{"compound": "Au3NiIn2", "space_group": "P3m1, trigonal", "method": "v2-sregTM", "density of states N(E) averaged over approximately E_F ± 0.2 eV [states/eV per atom]": 0.410}
{"compound": "LiIBr2", "space_group": "P63/mmc", "method": "HSE06", "calculated VBM–CBM gap [eV]": 1.72}
{"compound": "Ta6MoCo5", "space_group": "Immm, orthorhombic", "method": "PBEsol", "remark": "not the ground state", "formation energy [eV per atom]": -0.11}
{"compound": "AlInSi2O6", "space_group": "P312, trigonal", "method": "r2SCAN+D3(BJ)", "harmonic mean of the directional hole effective masses [m_e]": 3.992}
{"compound": "α-La2WO6", "method": "r²SCAN", "remark": "without LO-TO splitting", "ω_max(Γ) [cm^-1]": 888}
{"compound": "O1-nickel(IV) oxide", "space_group": "P-3m1, trigonal", "system": "+2.25% shear strain between [11-20] and [1-100]", "method": "r2SCAN+D3(BJ)", "remark": "doubtful", "harmonic mean of the directional hole effective masses [m_e]": 3.417}
{"compound": "Y4AsP2Se", "space_group": "P2/m, monoclinic", "method": "r²SCAN", "a [Å]": 7.013, "cell length b [Å]": 4.048, "lattice parameter c [Å]": 7.038, "density [g cm⁻³]": 5.033, "average nearest-neighbor distance [Å]": 2.834, "cell angle beta (conventional cell) [deg]": 109.3}
{"compound": "Al2TeS4", "space_group": "C2/m, monoclinic", "system": "+3% shear strain between [010] and [100]", "method": "rev-vdW-DF2", "average electron effective mass [m_e]": 0.38}
{"compound": "NiPd4In", "space_group": "Cmmm, orthorhombic", "system": "at 6 GPa", "method": "r2SCAN+rVV10", "density of states N(E) averaged over approximately E_F ± 0.2 eV [states/eV per atom]": 0.658, "spin polarization near E_F [%]": -46.69, "highest spin magnetic moment among all atomic sites [μB]": 0.818}
{"compound": "In7PAs4Sb2", "space_group": "R3m, rhombohedral", "method": "r2SCAN+D3(BJ)-ATM", "formation energy [eV per atom]": -0.30}
{"compound": "Ti3MoSi4", "space_group": "Pm", "method": "r²SCAN", "volume per atom [Å³/atom]": 14.5}
{"compound": "ZrSnPtSe3Te3", "space_group": "Cm, monoclinic", "system": "+2.4% biaxial strain in the (100) plane", "method": "optB88-vdW", "density of states N(E) averaged over approximately E_F ± 0.4 eV [states/eV per atom]": 0.255}
{"compound": "CO2 (carbon dioxide)", "space_group": "P42/mnm, tetragonal", "system": "at 0.5 GPa", "method": "sX-LDA", "average electron effective mass [m_e]": 0.67}
{"compound": "LuSc3O6", "space_group": "R-3, rhombohedral", "method": "HSE06", "calculated VBM–CBM gap [eV]": 5.90}
{"compound": "Ca2AuCu4As3", "space_group": "P-4m2, tetragonal", "system": "+2.4% biaxial strain in the (001) plane", "method": "PBEsol", "density of states N(E) averaged over approximately E_F ± 0.2 eV [states/eV per atom]": 0.341, "average in-plane stress (σ_xx + σ_yy)/2 (tensile > 0) [GPa]": 2.275}
{"compound": "YSH", "space_group": "P-6m2", "method": "SCAN+rVV10", "formation energy [eV per atom]": -1.85}
{"compound": "TiHfCr", "space_group": "Imma, orthorhombic", "method": "LDA", "remark": "doubtful: it includes the strain energy of another functional's geometry", "formation energy [eV per atom]": 0.07}
{"compound": "Sb5Se2", "space_group": "I4/mmm, tetragonal", "method": "optPBE-vdW", "formation energy [eV per atom]": 0.13}
{"compound": "Ge3SiC2", "space_group": "Imm2, orthorhombic", "system": "at 5 GPa", "method": "PBEsol", "density of states N(E) averaged over approximately E_F ± 0.2 eV [states/eV per atom]": 0.234}
{"compound": "Pb3Zn4Te7", "space_group": "Cm", "method": "PET-OMAD-S (machine-learned potential)", "volume per atom [Å³/atom]": 33.9}
{"compound": "HfTi2S2Se4", "space_group": "P3m1", "method": "r2SCAN+D3(BJ)", "elastic stiffness constant C33 [GPa]": 42.83, "elastic stiffness constant C44 [GPa]": 12.80, "Hill-averaged Poisson ratio": 0.217}
{"compound": "Y2AsSb", "space_group": "P3m1, trigonal", "method": "PBEsol", "volume per atom [Å³/atom]": 26.6}
{"compound": "PbMgSe2", "space_group": "Pmmn", "method": "rev-vdW-DF2", "formation energy [eV per atom]": -0.80}
{"compound": "PbHg3SSe3", "space_group": "P3m1, trigonal", "method": "HSE06", "calculated VBM–CBM gap [eV]": 0.75}
{"compound": "MgIrRuFeC", "space_group": "Pmmm, orthorhombic", "method": "r²SCAN", "remark": "not the ground state", "density of states N(E) averaged over approximately E_F ± 0.2 eV [states/eV per atom]": 0.491, "spin polarization near E_F [%]": -61.25, "G_Hill [GPa]": 86.77, "E_Hill [GPa]": 228.7, "highest spin magnetic moment among all atomic sites [μB]": 2.706, "Hill-averaged Poisson ratio": 0.318}
{"compound": "Y6In3O2", "space_group": "I4/mmm, tetragonal", "system": "+1.6% biaxial strain in the (001) plane", "method": "PBEsol", "volume per atom [Å³/atom]": 24.2}
{"compound": "COS (carbonyl sulphide)", "space_group": "R3m, rhombohedral", "system": "+1% biaxial strain in the (10-10) plane", "method": "rev-vdW-DF2", "remark": "doubtful", "average electron effective mass [m_e]": 1.94}
{"compound": "CrPt9Ag2", "space_group": "P4/mmm", "system": "spins ferromagnetic", "method": "PBEsol", "net magnetic moment μ [μB/atom]": 0.22}
{"compound": "Mn2Co2Pd2GaAl", "space_group": "P-4m2, tetragonal", "method": "r²SCAN", "net magnetic moment μ [μB/atom]": 1.28}
{"compound": "O3-type sodium cobalt oxide", "system": "-0.5% uniaxial strain along [1-100]", "method": "PET-OMat-S (machine-learned potential)", "strain-induced change in total energy [meV per atom]": 0.200, "uniaxial normal stress (compression negative) [GPa]": -1.342}
{"compound": "AuCuO", "space_group": "P21/m, monoclinic", "system": "+1% biaxial strain in the (100) plane, other dimensions held", "method": "PBEsol", "average in-plane stress (σ_xx + σ_yy)/2 (tensile > 0) [GPa]": 2.331}
{"compound": "MgYAg2", "space_group": "P4/mmm, tetragonal", "method": "PBEsol", "Debye temperature Θ_D from the average sound velocity [K]": 235.7}